{"formula": "monoclinic ZrO2", "sg": "P2_1/c", "case": "Nb replacing Zr neighboring interstitial O, charge -2, spin 1/2, about C1 symmetry, nucleus: Zr with 7 O at 2.05 to 2.38 Å, 3.42 Å from the atom with the most spin", "xc": "PBEsol on HSE06 geometries", "remark": "hardly checked against measurements for such a metal; the isotropic part is numerically unsure by about 3 MHz; the isotropic part lacks core polarization", "a_iso(⁹¹Zr) [MHz]": -5.24}